First-principles data

Crystal	Case	Functional	Remark	Arrhenius activation energy E_a,des for desorption of the intact molecule, T = 250 °C [eV]	log10(k_des/s⁻¹) for molecular desorption at 150 °C	log10(k_des/s⁻¹) for molecular desorption at 250 °C	log10(k_des/s⁻¹) for molecular desorption at 350 °C	log10(k_des/s⁻¹) for molecular desorption at 450 °C
α-cristobalite SiO2(101) slab terminated by single silanols at a coverage of 4.9 nm⁻²	MoOCl4 adsorbed, in-plane cell area 1.63 nm²	transition-state theory on ωB97M-V//r2SCAN+rVV10	not checked against measurements	0.86	7.1	9.1	10.4	11.3